crystal	space group	method	calculated band gap E_g [eV]
HfZrO4	P-4m2	DFT-r2SCAN	4.84